We ran PBEsol+DMFT at 600 K with a fixed double counting, paramagnetic on Hf$_3$Ni$_2$Si$_3$ (#63) and found that its paramagnetic DMFT band gap is 0.0 eV, its correlation-induced mass enhancement calculated with DMFT is 1.07, its γ$_{DMFT}$ per f.u. is 8.2 mJ/(mol K²), its largest unscreened (instantaneous) local moment along one axis within DMFT is 1.00 μ_B and its largest long-lived local moment along one axis in paramagnetic DMFT is 0.03 μ_B.
When Nb$_3$Co$_2$Si (#227) is calculated with PBEsol+DMFT at 600 K with a fixed double counting, paramagnetic, the paramagnetic DMFT band gap is 0.0 eV, the correlation-induced mass enhancement calculated with DMFT is 1.28, the γ$_{DMFT}$ per f.u. is 22.6 mJ/(mol K²), the DMFT instantaneous local magnetic moment is 1.74 μ_B and the long-lived local magnetic moment (DMFT) is 0.22 μ_B.
When Lu$_3$Fe$_2$Si$_3$ (#63) is calculated with PBEsol+DMFT at 600 K with a fixed double counting, paramagnetic, the paramagnetic DMFT band gap is 0.0 eV, the correlation-induced mass enhancement calculated with DMFT is 1.38, the γ$_{DMFT}$ per f.u. is 12.2 mJ/(mol K²), the largest unscreened (instantaneous) local moment along one axis within DMFT is 1.85 μ_B and the long-lived local magnetic moment (DMFT) is 0.45 μ_B.
We ran PBEsol+DMFT at 600 K with a fixed double counting, paramagnetic on TiSe5 (Cmcm) and found that its paramagnetic DMFT band gap is 0.0 eV, its largest unscreened (instantaneous) local moment along one axis within DMFT is 1.51 μ_B and its largest long-lived local moment along one axis in paramagnetic DMFT is 0.01 μ_B.
When ZrNi$_4$Sn (#216) is calculated with r²SCAN+DMFT at 600 K with a fixed double counting, paramagnetic, the paramagnetic DMFT band gap is 0.0 eV, the correlation-induced mass enhancement calculated with DMFT is 1.38, the DMFT instantaneous local magnetic moment is 1 μ_B and the long-lived local magnetic moment (DMFT) is 0.11 μ_B.
When MnRuGa$_2$ (#123) is calculated with PBEsol+DMFT at 600 K with a fixed double counting, paramagnetic, the paramagnetic DMFT band gap is 0.0 eV, the largest unscreened (instantaneous) local moment along one axis within DMFT is 3.10 μ_B and the largest long-lived local moment along one axis in paramagnetic DMFT is 2.77 μ_B.
When Ta2CoB2 (P4/mbm) (double counting: fixed, bands: pbesol, kelvin: 600) is calculated with PBEsol+DMFT at 600 K with a fixed double counting, paramagnetic, the paramagnetic DMFT band gap is 0.0 eV, the correlation-induced mass enhancement calculated with DMFT is 2.37, the γ$_{DMFT}$ per f.u. is 43.0 mJ/(mol K²), the largest long-lived local moment along one axis in paramagnetic DMFT is 0.92 μ_B and the largest unscreened (instantaneous) local moment along one axis within DMFT is 1.62 μ_B.
We ran r²SCAN+DMFT at 600 K with a fixed double counting, paramagnetic on Hf3Fe2Si3 (Cmcm) and found that its paramagnetic DMFT band gap is 0.0 eV, its correlation-induced mass enhancement calculated with DMFT is 1.25, its γ$_{DMFT}$ per f.u. is 17.4 mJ/(mol K²), its largest unscreened (instantaneous) local moment along one axis within DMFT is 1.72 μ_B and its largest long-lived local moment along one axis in paramagnetic DMFT is 0.33 μ_B.
We ran PBEsol+DMFT at 600 K with a fixed double counting, paramagnetic on CaZrMn$_4$Si$_4$ (#123) and found that its paramagnetic DMFT band gap is 0.0 eV, its largest unscreened (instantaneous) local moment along one axis within DMFT is 2.69 μ_B and its largest long-lived local moment along one axis in paramagnetic DMFT is 2.10 μ_B.
When Bi$_6$Zn$_2$Ru$_8$O$_{27}$ (#5) (double counting: fixed, bands: r2scan, kelvin: 600) is calculated with r²SCAN+DMFT at 600 K with a fixed double counting, paramagnetic, the paramagnetic DMFT band gap is 0.0 eV, the largest long-lived local moment along one axis in paramagnetic DMFT is 0.98 μ_B and the largest unscreened (instantaneous) local moment along one axis within DMFT is 1.75 μ_B.
When Ta7Fe6 (R-3m) is calculated with r²SCAN+DMFT at 600 K with a fixed double counting, paramagnetic, the paramagnetic DMFT band gap is 0.0 eV, the largest unscreened (instantaneous) local moment along one axis within DMFT is 1.90 μ_B and the largest long-lived local moment along one axis in paramagnetic DMFT is 0.71 μ_B.
When Fe$_3$GaGe$_2$ (#191) is calculated with PBEsol+DMFT at 600 K with a fixed double counting, paramagnetic, the paramagnetic DMFT band gap is 0.0 eV, the correlation-induced mass enhancement calculated with DMFT is 3.25, the γ$_{DMFT}$ per f.u. is 130.0 mJ/(mol K²), the largest unscreened (instantaneous) local moment along one axis within DMFT is 2.05 μ_B and the largest long-lived local moment along one axis in paramagnetic DMFT is 1.28 μ_B.
We ran r²SCAN+DMFT at 300 K with a fixed double counting, paramagnetic on Zr2Co21B6 (Fm-3m) (double counting: fixed, kelvin: 300) and found that its paramagnetic DMFT band gap is 0.0 eV.
We ran PBEsol+DMFT at 600 K with a fixed double counting, paramagnetic on TiFeGe (#189) and found that its paramagnetic DMFT band gap is 0.0 eV, its correlation-induced mass enhancement calculated with DMFT is 2.52, its γ$_{DMFT}$ per f.u. is 21.9 mJ/(mol K²), its largest unscreened (instantaneous) local moment along one axis within DMFT is 1.96 μ_B and its largest long-lived local moment along one axis in paramagnetic DMFT is 1.00 μ_B.
When LuFe4B (P6/mmm) is calculated with r²SCAN+DMFT at 600 K with a fixed double counting, paramagnetic, the paramagnetic DMFT band gap is 0.0 eV, the largest unscreened (instantaneous) local moment along one axis within DMFT is 2.20 μ_B and the largest long-lived local moment along one axis in paramagnetic DMFT is 1.46 μ_B.
When Chevrel-phase YMo$_6$S$_8$ (double counting: fixed, kelvin: 600) is calculated with PBEsol+DMFT at 600 K with a fixed double counting, paramagnetic, the paramagnetic DMFT band gap is 0.0 eV, the correlation-induced mass enhancement calculated with DMFT is 1.10, the γ$_{DMFT}$ per f.u. is 15.1 mJ/(mol K²), the largest long-lived local moment along one axis in paramagnetic DMFT is 0.10 μ_B and the largest unscreened (instantaneous) local moment along one axis within DMFT is 1.70 μ_B. Experimentally, YMo6S8 (R-3) has a band gap of 0 eV (a metal, no gap).
We ran PBEsol+DMFT at 600 K with a fixed double counting, paramagnetic on Mo$_4$Fe$_4$Si$_7$ (#139) and found that its paramagnetic DMFT band gap is 0.0 eV, its correlation-induced mass enhancement calculated with DMFT is 1.44, its γ$_{DMFT}$ per f.u. is 53.8 mJ/(mol K²), its largest unscreened (instantaneous) local moment along one axis within DMFT is 1.74 μ_B and its long-lived local magnetic moment (DMFT) is 0.44 μ_B.
We ran PBEsol+DMFT at 600 K with a fixed double counting, paramagnetic on Ti5In4Ga (P4/mmm) and found that its paramagnetic DMFT band gap is 0.0 eV, its correlation-induced mass enhancement calculated with DMFT is 1.50, its γ$_{DMFT}$ per f.u. is 32.0 mJ/(mol K²), its largest unscreened (instantaneous) local moment along one axis within DMFT is 1.71 μ_B and its largest long-lived local moment along one axis in paramagnetic DMFT is 0.50 μ_B.
We ran PBEsol+DMFT at 600 K with a fixed double counting, paramagnetic on Ti4CrC4 (I4/m) and found that its paramagnetic DMFT band gap is 0.0 eV, its largest unscreened (instantaneous) local moment along one axis within DMFT is 2.80 μ_B and its largest long-lived local moment along one axis in paramagnetic DMFT is 2.19 μ_B.
We ran r²SCAN+DMFT at 600 K with U = 7 eV and a fixed double counting, paramagnetic on MnFeB$_3$ (#63) (u: 7.0, double counting: fixed, bands: r2scan, kelvin: 600) and found that its paramagnetic DMFT band gap is 0.0 eV and its largest unscreened (instantaneous) local moment along one axis within DMFT is 2.246 μ_B.
When Fe2Ir (I4/mmm) (double counting: fixed, bands: r2scan, kelvin: 600) is calculated with r²SCAN+DMFT at 600 K with a fixed double counting, paramagnetic, the paramagnetic DMFT band gap is 0.0 eV, the largest long-lived local moment along one axis in paramagnetic DMFT is 2.26 μ_B and the largest unscreened (instantaneous) local moment along one axis within DMFT is 2.60 μ_B.
We ran r²SCAN+DMFT at 600 K with a fixed double counting, paramagnetic on TiTa2C3 (Immm) and found that its paramagnetic DMFT band gap is 0.0 eV, its correlation-induced mass enhancement calculated with DMFT is 1.04, its γ$_{DMFT}$ per f.u. is 4.1 mJ/(mol K²), its DMFT instantaneous local magnetic moment is 1.482 μ_B and its long-lived local magnetic moment (DMFT) is 0.05 μ_B.